{"formula": "clean amorphous InGaZnO4 surface", "case": "surface In atom (bonded to 4 O, and to I of the adsorbate; 1.1 Å below the adsorbate-free surface's top heavy atom) beside intact adsorbed SiH2I2, coverage 0.86 × 10¹⁴ cm⁻²", "xc": "r2SCAN+rVV10", "remark": "one small patch, and a learned potential made the glass; at best metastable, as a reacted form is lower", "length of the shortest indium–oxygen bond [angstrom]": 1.98, "maximum In–O bond length [angstrom]": 2.37, "In–I bond length to the adsorbate [angstrom]": 3.16}
{"formula": "gaseous AuCl(CNMe)", "case": "name: chloro(methyl isocyanide)gold", "xc": "ωB97X-D3(BJ)", "Hirshfeld charge on Au [e]": 0.20, "Hirshfeld charge on Cl [e]": -0.39, "Hirshfeld charge on the methyl isocyanide ligand [e]": 0.19}
{"formula": "N on O's site in a stack of amorphous SiO2 between TaN(001) electrodes with 4.0 more O per nm²", "case": "2.3 Å from the outermost atomic plane of the electrode at interface 1, coordinated by 1 Si and 1 Ta, 8.0×10¹³ cm⁻²", "xc": "HSE", "remark": "one site in one model; not checked against measurements", "E_f(EF,electrode) relative to molecular N2 and molecular O2 [eV]": 2.96}
{"formula": "the gas-phase dissociative electron attachment e⁻ + SiHBr2I → SiHBrI⁻ + Br", "xc": "ωB97M-V//ωB97X-D3(BJ)", "remark": "not checked against measurements", "thermodynamic threshold energy at 0 K [eV]": 1.03}
{"formula": "decomposition of the SiBr adsorbate to Br and Si adatoms on silicon-terminated tetragonal MoSi2(112)", "xc": "RPBE//rev-vdW-DF2", "remark": "the surface itself rearranges", "intrinsic activation energy of the surface step, from the adsorbed reactant [eV]": 0.25}
{"formula": "gaseous HfCl3(NCO)⁺", "case": "doublet, cation of: trichloro(isocyanato)hafnium", "xc": "ωB97X-D3(BJ)", "min. Hf-Cl distance (centre to ligand) [angstrom]": 2.277, "center-to-ligand d_max(Hf–Cl) [angstrom]": 2.282, "R_Hf–N [angstrom]": 2.216, "smallest ∠(Cl–Hf–Cl) [deg]": 114, "maximum bond angle θ(Cl-Hf-Cl) [deg]": 115, "smallest angle between Hf–Cl and Hf–N bonds at the same Hf atom [deg]": 95}
{"formula": "a shorted capacitor of polar (Pca21) Hf0.5Zr0.5O2 (001) between Si-ended CoSi2(001) electrodes", "case": "8 cation planes thick, ordered alloy, fluorite-type CoSi2 strained to fit the film, abrupt single-domain model, polarization counted from cubic fluorite, with 1 O removed for each outermost cation at its top interface, at the bottom electrode", "xc": "PBEsol on r2SCAN+rVV10 geometries", "remark": "the same calculation in r2SCAN+rVV10 missed its lab check; the electrode is strained by up to 5.1%; includes any change in the interface's bonding", "change in electron barrier height on polarisation reversal (pointing away from the electrode minus towards it) [eV]": -0.22}
{"formula": "AlBrI2 on Al-terminated Al3Ta(110)", "xc": "detailed balance with unit sticking on r2SCAN+rVV10//rev-vdW-DF2", "remark": "the same calculation in rev-vdW-DF2 missed its lab check on binding energies", "log10 of the desorption rate constant in s⁻¹ at 200 °C": -10.4, "log10 of the desorption rate constant in s⁻¹ at 300 °C": -5.5, "log10 of the desorption rate constant in s⁻¹ at 400 °C": -2.2}
{"formula": "CH3CH2CHC on Ru(0001)", "xc": "rev-vdW-DF2", "q_Bader(ads) [e]": -0.51, "work function change upon adsorption at one adsorbate per 1.02 nm² [eV]": -0.51, "highest harmonic wavenumber of the adsorbate [1/cm]": 3016}
{"formula": "a-InGaZnO (In:Ga:Zn = 1:1:2)", "case": "Zn atom (bonded to 4 O at 1.95 to 2.05 Å) (the higher in coupling of 2 such), melt-quench model no. 1, without defects", "xc": "HSE06 on r2SCAN geometries", "remark": "such values missed their lab check; a learned potential made the glass", "nuclear quadrupole coupling constant C_Q of ⁶⁷Zn [MHz]": 16.0}
{"formula": "electron-induced ion-pair dissociation of gaseous SnCl2(OH2) into H2O⁺ and SnCl2⁻", "xc": "ωB97M-V//ωB97X-D3(BJ)", "remark": "not checked against measurements", "thermodynamic threshold energy at 0 K [eV]": 11.54}
{"formula": "the gas-phase dissociative ionization e⁻ + As(O)H → AsO + H⁺ + 2 e⁻", "xc": "B2GP-PLYP-D3(BJ)//ωB97X-D3(BJ)", "remark": "not checked against measurements", "thermodynamic threshold energy at 0 K [eV]": 15.95}